DFT results

tetragonal barium metatitanate | GGA-PBEsol | computed widest gap near the Fermi level: 1.801 eV | computed gap between filled and empty levels: 1.801 eV [measured: band gap 3.3 eV (n-type)]
(11-20) Zn2KCsAs2 surface (P-3m1), 4.2 Å thick film | HSE12 (remark: doubtful: it includes the strain energy of another functional's geometry) | surface energy: 0.35 J/m²
(110) Al4Pd3Mn surface (P4/mmm), 10.5 Å thick film | HSE12 | computed band gap: 0.00 eV
Zr3TiSb2As2 (P3m1), Ta substituting for Zr (site 2 of 3), 1 in 12 | r²SCAN+SOC (remark: doubtful: it includes the strain energy of another functional's geometry) | substitution energy: 2.07 eV
ReMoS4 (Pm), two-dimensional structure, 2 layers thick | r²SCAN+D3(BJ)-ATM | computed smallest direct gap: 0.659 eV
(110) Cu4Pt surface (I4/mmm), 7.7 Å thick film | GGA-PBEsol | surface energy: 1.94 J/m²
NiSi2 (Fm-3m) | PBEsol+SOC | density of states within about 0.4 eV of the Fermi level: 0.293 states/eV per atom
wurtzite cadmium monosulfide | HSE06 | computed widest gap near the Fermi level: 2.212 eV | computed gap between filled and empty levels: 2.212 eV [measured: band gap 2.42 eV (bulk)]
BiSc2SbTe6 (Cm), neutral native Sc interstitial (Sc_i), 30-site supercell | r²SCAN+D3(BJ) (remark: doubtful: the moment doesn't fit the electron count, so bands are partly filled on this k-mesh) | net spin moment of the cell: 2.554 μB | largest spin moment on one atom: 0.313 μB
Cd2MgSe3 (Cm), P at the Se position (P_Se) (site 2 of 6), site fraction 1/12 | r²SCAN | lattice constant a: 22.41 Å | lattice constant b: 4.264 Å | lattice constant c: 7.368 Å | mean distance from the doped site to its 4 nearest neighbours: 2.533 Å | change in volume per atom: -0.959 %
Ru3HfC (R-3m) | MS1 | density of states within about 0.4 eV of the Fermi level: 0.294 states/eV per atom
SrCaF2 (R-3m), (11-20) surface, 12.3 Å film | GGA-PBEsol | surface energy: 0.48 J/m²
NiCuS4 (C2/c), sheet, 1 layer | LDA | computed band gap: 0.00 eV
SrN6 (Fddd), neutral N vacancy (3-fold site), 56-atom cell, N-rich | GGA-PBEsol (remark: doubtful) | defect formation energy: 0.92 eV
(001) Mo3Ta surface (P4/nmm), 12.7 Å thick film | r²SCAN | mean distance to the nearest neighbour: 2.693 Å | distance between the film's outermost nuclei: 10.90 Å | shortest distance between two atoms: 2.676 Å
Ga5In3Se4S4 (P3m1), As at the Se position (As_Se) (site 2 of 4), site fraction 1/12 | r²SCAN+D3(BJ) (remark: doubtful) | net spin moment of the cell: 0.104 μB | largest spin moment on one atom: 0.035 μB
(010) Ga2MgGeO6 surface (C2/c), 10.4 Å thick film | HSEsol | computed band gap: 3.63 eV
AuAg2Sn (I-4m2), (100) surface, 8.6 Å film | r²SCAN | surface energy: 0.75 J/m²
Ru2Ca2O7 (I41/amd), Pd at the Ru position (Pd_Ru), site fraction 1/8 | r²SCAN+SOC (remark: doubtful: it includes the strain energy of another functional's geometry) | substitution energy: 2.11 eV
Ga4InP2As3 (I-4m2), neutral P-on-Ga antisite defect (P_Ga) (next to 4 As), 50-atom supercell, elemental reference states | GGA-PBEsol (remark: doubtful) | defect formation energy: 2.30 eV
(010) Zn2Mg2S3Te surface (Cm), 10.0 Å thick film | PET-MAD-S 1.6 (machine-learned potential) | surface energy: 0.42 J/m²
melilite-type CuBa2Ge2O7 | HISS | computed band gap: 4.77 eV
A15 IrNb3 | HSEsol | density of states within about 0.4 eV of the Fermi level: 0.466 states/eV per atom
(100) Mo5Nb2Ta surface (I4/mmm), 9.0 Å thick film | HSE06 | work function: 4.50 eV
BeGaAlSe4 (I-4), In substituting for Al, 1 in 8 | MACE-MPA-0+D3(BJ) (machine-learned potential) | substitution energy: 0.90 eV
(110) Zn2HfSc surface (Fm-3m), 6.9 Å thick film | HSE06 | computed band gap: 0.00 eV
(010) ZnHg2Cd2S5 surface (Cm), 8.1 Å thick film | HSE06 | computed smallest direct gap: 2.233 eV
AgPd2Ca2 (Immm) | r²SCAN | lattice constant a: 4.475 Å | lattice constant b: 5.786 Å | lattice constant c: 8.421 Å | density: 6.106 g/cm³ | mean distance to the nearest neighbour: 2.794 Å | shortest distance between two atoms: 2.671 Å
(10-10) Ga3As2Sb surface (P31m), 18.5 Å thick film | GGA-PBEsol | ionization potential: 4.61 eV
AlGaCuHf (Pmmm), neutral Cu-on-Ga antisite defect (Cu_Ga), 32-site supercell | GGA-PBEsol | density of states within about 0.4 eV of the Fermi level: 0.404 states/eV per atom
WSi7C8 (Pm), N at the C position (N_C) (site 2 of 8), site fraction 1/16 | r²SCAN | density of states within about 0.4 eV of the Fermi level: 0.149 states/eV per atom
(010) TaLi2O3 surface (C2/m), 4.4 Å thick film | TASK | computed smallest direct gap: 3.498 eV